{"formula": "HgSb2SeSCl2", "sg": "Cm", "case": "biaxially strained by -2% in the (100) plane", "xc": "hybrid DFT (HSE06)", "longest Hg–X distance (X = first-shell neighbor) [Å]": 3.844}